Computed values

crystal  space group  system  method  remark  result
Hf₄N  Cmce, no. 64  -  GAM  doubtful: it includes the strain energy of another functional's geometry  formation energy -0.51 eV/atom
Al₃As₅In₄N₂  R3m, no. 160  -  DFT-r2SCAN  -  lattice constant a 3.951 Å; lattice constant c 68.53 Å; density 5.069 g/cm³; mean distance to the nearest neighbour 2.347 Å
Al₃PtRu₂  P4/mmm, no. 123  at 10 GPa  DFT-HSE06  -  density of states within about 0.2 eV of the Fermi level 0.193 states/eV per atom
Ge₉Sn  I-4, no. 82  -  DFT-r2SCAN  -  volume 23.9 Å³/atom